Calculated properties

With HSE06+D3(BJ), we obtain for ZnV2S6 [C2/m] a calculated band gap of 0.00 eV.

Calculations on MoZrVTe6 [Cm] with rVV10 yield a formation energy of -0.35 eV atom⁻¹.

Calculations on Co2AgAl3 [P3m1] with SevenNet-0 (machine-learned potential) (remark: without LO-TO splitting) yield a highest Γ-point phonon frequency of 371 cm^-1.

With OFR2, we obtain for In2AsAl2P5 [I-4m2] (remark: doubtful) a near-Fermi-level density of states (DOS, window half-width ≈ 0.2 eV) of 0.097 states/eV per atom.

With hybrid DFT (HSE06), we obtain for Ti4NiRh [P4/mmm] (remark: doubtful: the average over energy may be far from the value at the Fermi level itself, and can even change the other way) a near-Fermi-level density of states (DOS, window half-width ≈ 0.2 eV) of 0.434 states/eV per atom.

With DFT-PBEsol, we obtain for AgNi2AsO6 [R3] (FM) a formation energy of -0.82 eV atom⁻¹.

With rVV10, we obtain for C10H7N3 [P-1] (under biaxial strain of +1.2% in the (010) plane) an E_strain of 0.200 meV/atom and a mean in-plane stress σ∥ (positive = tensile) of 0.269 GPa.

With r2SCAN+D3(BJ), we obtain for Nb3VS10 [Pm] a formation energy of -0.86 eV atom⁻¹.

Calculations on TiGe2 (titanium digermanide) [I4/mmm] (at the lattice parameters of MoGe2) with OFR2 yield a near-Fermi-level density of states (DOS, window half-width ≈ 0.2 eV) of 0.847 states/eV per atom and an avg. Fermi velocity vF of 4.478 10⁵ m/s.

Calculations on Mg2Hg3Te5 [I-4m2] (under biaxial strain of +1.6% in the (001) plane) with DFT-PBEsol yield an E_strain of 1.962 meV/atom and a mean in-plane stress σ∥ (positive = tensile) of 0.572 GPa.

Calculations on TaVGe [I4/mmm] with DFT (r2SCAN) yield a calculated band gap of 0.00 eV.

With MACE-MPA-0 (machine-learned potential), we obtain for Mn5In2Al [I4/mmm] (remark: doubtful: it relaxed to a cell whose proportions differ from the given one's by over 8%) an elastic stiffness c44 of 89.32 GPa, a Poisson's ratio (Voigt–Reuss–Hill average) of 0.288, a longitudinal acoustic velocity (polycrystalline average) of 4.829 km/s, a polycrystalline shear wave velocity of 2.634 km/s and an elastic Debye temperature θD of 354.6 K.